## Fe5Pt5Pd2 (space group C2/m), (100) surface, 6.0 Å film
DFT-PBEsol results
surface energy γ: 2.38 J m⁻²

## Ba2Ru2AsP (space group No. 74)
DFT-r2SCAN results
S-wave velocity of the polycrystalline material: 1.837 km/s
θD^el: 199.6 K

## Nb4V2CN5 (space group No. 156), neutral C vacancy (Vac_C), cell size N_atoms = 48
SOGGA results
DOS near EF (about ±0.4 eV): 0.386 states/eV per atom

## Al5P2As2Sb (space group No. 160), C-on-P substitution (C_P) (site 1 of 2), on 1 of 8 sublattice sites
DFT-r2SCAN results
unit cell dimension a: 3.964 angstrom
c-axis lattice parameter: 49.47 angstrom
mean dopant-site bond length (CN = 4): 2.044 angstrom
relative variation of the volume per atom: -2.910 %

## Cu2HgSnSTe3 (space group No. 8), In-on-Hg substitution (In_Hg), on 1 of 4 sublattice sites
r2SCAN+SOC results
DOS near EF (about ±0.4 eV): 0.200 states/eV per atom

## Y2Pd4Sn (space group No. 166)
DFT-r2SCAN results
unit cell dimension a: 4.544 angstrom
c-axis lattice parameter: 23.61 angstrom
mass density: 8.521 g/cm^3
nearest-neighbor distance averaged over all atoms: 2.787 angstrom
closest atom–atom distance: 2.666 angstrom

## Ba2CaMgCd2P2As2 (space group No. 8)
MS0 results
volume: 26.4 Å^3/atom

## Ge7S3Se2Te2 (space group No. 8)
evGW0@r2SCAN results
remark: doubtful
computed largest gap near EF: 0.258 eV
computed E_LUMO − E_HOMO: 0.258 eV

## AgCu2SbSe4 (space group No. 121), neutral Sb-on-Se antisite defect (Sb_Se), pure-element reservoirs, 32-atom supercell
DFT (LDA) results
remark: doubtful: it includes the strain energy of another functional's geometry
formation energy E_f: 0.60 eV

## Co2GaGe (space group No. 225), neutral Ga vacancy (V_Ga), pure-element reservoirs, 32-atom supercell
DFT-r2SCAN results
remark: doubtful
formation energy E_f: 0.92 eV

## Mg6LaCu2 (space group No. 123), Mn-on-Cu substitution (Mn_Cu), 25% Mn substitution
DFT-HSE06 results
remark: doubtful: the k-mesh, or the interpolation on it, may be too coarse
DOS near EF (about ±0.4 eV): 0.420 states/eV per atom
spin polarization around the Fermi energy: 0.08 %

## AgCuHgSiSe4 (space group No. 82), In-on-Hg substitution (In_Hg), on 1 of 4 sublattice sites
DFT-PBEsol results
energy of substitution: -0.16 eV

## (11-20) Hf2ZrNbN4 surface (space group No. 187), t_film = 6.2 Å
PET-MAD-S 1.6 (machine-learned potential) results
surface energy γ: 2.72 J m⁻²

## (010) ZnVO3 surface (space group No. 63), t_film = 20.3 Å
BEEF-vdW results
ionization potential: 5.50 eV

## Y3Al2S6 (space group No. 12)
DFT-HSE06 results
computed E_gap: 0.00 eV

## CaMnRhP2 (space group No. 119)
PBEsol+DMFT results
largest paramagnetic-state d-shell local moment at long times: 0.436 μB
largest instantaneous d-shell magnetic moment: 1.967 μB
quasiparticle mass enhancement: 1.366

## MnFeCoPd (space group No. 99)
PET-OMat-S (machine-learned potential) results
remark: doubtful: it relaxed to a cell whose proportions differ from the given one's by over 8%
elastic constant C44: 96.62 GPa
Poisson's ratio (Hill): 0.323
aggregate compressional wave velocity VP: 4.759 km/s
S-wave velocity of the polycrystalline material: 2.431 km/s
θD^el: 344.2 K

## (110) Ca3SnSe4 surface (space group No. 123), t_film = 11.8 Å
DFT (LDA) results
EA: 2.79 eV

## InCoF6 (space group No. 148), Zn-on-In substitution (Zn_In), on 1 of 4 sublattice sites
DFT-r2SCAN results
unit cell dimension a: 5.077 angstrom
c-axis lattice parameter: 13.81 angstrom
mean dopant-site bond length (CN = 6): 2.038 angstrom
relative variation of the volume per atom: -1.691 %

## D022 TiAl3, As-on-Al substitution (As_Al) (site 1 of 2), on 1 of 27 sublattice sites
DFT-PBEsol results
DOS near EF (about ±0.4 eV): 0.385 states/eV per atom

## (001) TiSe2 surface (space group No. 227), t_film = 5.0 Å
vdW-DF3-opt2 results
surface energy γ: 0.52 J m⁻²

## (100) LaSc2Rh9 surface (space group No. 12), t_film = 12.6 Å
WC results
E_vac − EF: 4.20 eV

## CuMoO4-III (space group P-1), Cl substituting for O (next to 1 Cu and 2 Mo), 6.25% Cl
DFT-HSE06 results
remark: not the ground state; doubtful: the run may have ended in a false, metastable or unconverged electronic or spin state
computed largest gap near EF: 2.224 eV
computed E_LUMO − E_HOMO: 0.000 eV
maximum spin magnetic moment on a single atom: 0.747 μB

## WRh, (110)-oriented film, ~8 Å slab cut parallel to {100} of the cubic parent structure, with Ni occupying the outermost Rh sites
DFT-PBEsol results
nearest-neighbor distance averaged over all atoms: 2.552 angstrom
thickness between the outermost atoms: 5.475 angstrom
nearest-neighbor distance between a substituted site and the rest of the film: 2.536 angstrom